Calculated properties

harmonic transition-state theory on optB88-vdW//rev-vdW-DF2 run on reaction Ru(EtCp)(dmpd)* → Ru(EtCp)* + dmpd* on Ru(10-15) precovered with 5.9 O per nm², 1.69 nm² cell, dmpd: 2,4-dimethylpentadienyl (remark: the same calculation in rev-vdW-DF2 missed its lab check on clean surfaces' barriers; the barrier may be far too high, as the path may not begin at the reactant's lowest pose; the layer rearranges into a higher form than its reference, and a lower one may exist; the search may have missed a lower arrangement of the layer; may be too fast, as any rise to the separated fragments isn't counted) finished: log10 of the reactive sticking coefficient at 300 °C, neglecting site blocking by the layer = 0.0
harmonic transition-state theory on rev-vdW-DF2 run on reaction Rh(EtCp)(cod)* → Rh(cyclo[C(CHCH3)CHCHCHCH])(cod)* + H* on Rh(111) precovered with 7.6 O per nm², 1.57 nm² cell, cod: 1,5-cyclooctadiene (remark: this method missed its lab check on clean surfaces' barriers; the layer has a lower arrangement that the search missed; the layer rearranges into a higher form than its reference, and a lower one may exist; the search may have missed a lower arrangement of the layer; any barrier to entering the layer is left out; may be too fast, as any rise to the separated fragments isn't counted) finished: log10 of the reactive sticking coefficient at 300 °C, neglecting site blocking by the layer = -0.2
harmonic transition-state theory on RPBE//rev-vdW-DF2 run on reaction Mo(PhEt)2* → Mo(PhEt)* + PhEt* on Mo(321) precovered with 0.6 PhEt per nm², 1.67 nm² cell, PhEt: ethylbenzene (remark: any barrier to entering the layer is left out; may be too fast, as any rise to the separated fragments isn't counted) finished: log10 of the reactive sticking coefficient at 300 °C, neglecting site blocking by the layer = 0.0
harmonic transition-state theory on r2SCAN+rVV10//rev-vdW-DF2 run on elementary step Ir(MeNC(Me)NMe)(CO)2* → Ir(CH3NC(CH3)NCH2)(CO)2* + H* on a CO-precovered (5.6 nm⁻²) Ir(111) slab, 1.61 nm² cell, Me-amd: N,N'-dimethylacetamidinate (remark: the same calculation in rev-vdW-DF2 missed its lab check on clean surfaces' barriers; any barrier to entering the layer is left out; may be too fast, as any rise to the separated fragments isn't counted) finished: log10 of the reactive sticking coefficient at 300 °C, neglecting site blocking by the layer = 0.0